DFT results

## RhAu5 (space group Cm)
r²SCAN results
DOS(E$_F$) (with SOC): 0.47 per eV per atom